{"formula": "CrRuBr6", "sg": "C2/m", "xc": "PET-OMat-S (machine-learned potential)", "remark": "doubtful: it includes the strain energy of another functional's geometry", "formation energy per atom [eV/atom]": -0.55}
{"formula": "titanium(IV) selenide", "sg": "R3̄m, rhombohedral", "xc": "r²SCAN+D3(BJ)", "formation energy per atom [eV/atom]": -1.30}
{"formula": "BiScS", "sg": "P4/nmm, tetragonal", "xc": "LDA", "remark": "doubtful: it includes the strain energy of another functional's geometry", "formation energy per atom [eV/atom]": -1.01}
{"formula": "ordered In₀.₂₅Sc₀.₇₅N", "sg": "Imm2, orthorhombic", "xc": "GAM", "formation energy per atom [eV/atom]": -0.78}
{"formula": "In₄BNP₄", "sg": "R3m, rhombohedral", "xc": "r2SCAN", "formation energy per atom [eV/atom]": -0.02}
{"formula": "chalcopyrite AgGaS2", "sg": "I-42d", "observed": "formation enthalpy -302.8 kJ/mol, or -0.7846 eV/atom (298 K, EMF)", "xc": "PBEsol", "formation energy per atom [eV/atom]": -0.52}
{"formula": "PdPt₂Se₆", "sg": "P3̄1m, trigonal", "case": "P3̄1m configuration, 33% heteroatomic pairs", "xc": "optB88-vdW", "remark": "doubtful: it includes the strain energy of another functional's geometry", "formation energy per atom [eV/atom]": -0.31}
{"formula": "In₃AgAu₂Y₂Ca", "sg": "Cm, monoclinic", "xc": "r2SCAN", "formation energy per atom [eV/atom]": -0.74}
{"formula": "C₁₄H₄I₆N₄", "sg": "P1̄, triclinic", "xc": "rVV10", "formation energy per atom [eV/atom]": 0.07}
{"formula": "TiWS₂Se₂", "sg": "P3m1, trigonal", "xc": "MACE-MPA-0 (machine-learned potential)", "remark": "doubtful: it includes the strain energy of another functional's geometry", "formation energy per atom [eV/atom]": -0.80}
{"formula": "TaMg₂Se₃", "sg": "P3̄m1, trigonal", "xc": "r2SCAN", "formation energy per atom [eV/atom]": -0.86}
{"formula": "GaHgIr₂", "sg": "P4₂/mmc, tetragonal", "xc": "r2SCAN", "formation energy per atom [eV/atom]": 0.13}
{"formula": "FeRuTi₂O₆", "sg": "Cm, monoclinic", "xc": "BLYP", "remark": "doubtful: it includes the strain energy of another functional's geometry", "formation energy per atom [eV/atom]": -2.15}
{"formula": "CaCoNiSi2", "sg": "Imma", "xc": "PBEsol", "formation energy per atom [eV/atom]": -0.68}
{"formula": "Be₃Cd₂Se₅", "sg": "I4̄m2, tetragonal", "xc": "MACE-MPA-0 (machine-learned potential)", "formation energy per atom [eV/atom]": -0.66}
{"formula": "Li₃Au₄", "sg": "Immm, orthorhombic", "xc": "PBEsol", "formation energy per atom [eV/atom]": -0.46}